* cesium sodium tin antimonide Cs2NaSnSb2 (#72): r2SCAN+rVV10 E_f -0.54 eV atom⁻¹